Calculated properties

Calculations on the etch step (*CH2)SiF3 + HF(g) + H2O(g) → *CH3 + H2O(g) + SiF4(g) (HF breaking the last Si-C back bond, with H2O as the proton's relay) on α-cristobalite SiO$_{2}$(101) slab terminated by 4.9 single Si–OH groups per nm² of surface (1.63 nm² cell) with transition-state theory on HSE06-D3(BJ)//r²SCAN+rVV10 (remark: r2SCAN+rVV10 missed its lab check on barriers) yield a decadic logarithm of the barrier-crossing rate constant in s⁻¹ from the adsorbed state at 25 °C of -19.3, a decadic logarithm of the barrier-crossing rate constant in s⁻¹ from the adsorbed state at 250 °C of -5.7 and a decadic logarithm of the barrier-crossing rate constant in s⁻¹ from the adsorbed state at 600 °C of 1.6.